Computed values

When the reaction Ru(tmm)(CO)3* → Ru(tmm)(CO)2* + CO* on Al-terminated RuAl(100) precovered with 14.9 Al per nm² (1.61 nm² cell, tmm: trimethylenemethane) is calculated with optB88-vdW//rev-vdW-DF2 (remark: the same calculation in rev-vdW-DF2 missed its lab check on clean surfaces' barriers; the saddle has no imaginary mode on a rigid slab; the surface itself rearranges; the layer is metastable), the transition-state level on the energy profile, with the gas-phase reactant as zero is -2.48 eV.